{"compound": "Hf3Ge2", "space_group": "P4/mbm", "system": "(101) surface, 9.7 Å film", "method": "MS1", "remark": "doubtful: it includes the strain energy of another functional's geometry", "E_surf [J m-2]": 2.24}
{"compound": "Rb₄Hg₂O", "space_group": "C2/m", "system": "(010) slab, 10.6 Å film", "method": "LDA", "remark": "doubtful: it includes the strain energy of another functional's geometry", "E_surf [J m-2]": 0.25}